r2SCAN meta-GGA predicts that TaV2Si6 (C222) (at 5 GPa) has a distance from Ta to its farthest first-shell neighbor of 2.680 Å and a ΔV/V0 of -2.495 %.

r2SCAN meta-GGA gives tin tantalum oxide (SnTaO₃) (C2) ((100) in-plane biaxial strain of +0.8%) a distance from Ta to its farthest first-shell neighbor of 2.023 Å and an εzz (z normal to the (100) plane) of -0.697 %.

DFT (PBEsol) predicts that tantalum oxide (Ta₂O₅) (Pmmn) has a distance from Ta to its farthest first-shell neighbor of 2.195 Å.

r2SCAN meta-GGA predicts that tantalum rhodium gold antimonide (Ta₁₂RhAuSb₂) (Pmm2) has a distance from Ta to its farthest first-shell neighbor of 3.240 Å.

r2SCAN meta-GGA gives Ta2Zn (Fmmm) (+1% uniaxial strain along [010]) a distance from Ta to its farthest first-shell neighbor of 3.537 Å and an average lateral strain of -0.299 %.

HSE06 hybrid DFT gives TaSrNO₂ (Pmc2₁) (ε_[010] = +2%, uniaxial) a distance from Ta to its farthest first-shell neighbor of 2.292 Å and an average lateral strain of -0.389 %.

r2SCAN meta-GGA gives YTaO4 (Cmc21) (-3% uniaxial strain along [001]) a distance from Ta to its farthest first-shell neighbor of 2.104 Å and an average lateral strain of 0.730 %.

r2SCAN meta-GGA gives Ta3Rh5 (Cmmm) (-2.4% biaxial strain in the (010) plane) a distance from Ta to its farthest first-shell neighbor of 3.050 Å and an εzz (z normal to the (010) plane) of 2.783 %.